First-principles data

r²SCAN, averaged at 300 K run on NaLuO2 [R-3m] finished: average hole effective mass = 1.97 m0
r²SCAN, averaged at 300 K run on wulfenite (lead molybdate) finished: average hole effective mass = 1.57 m0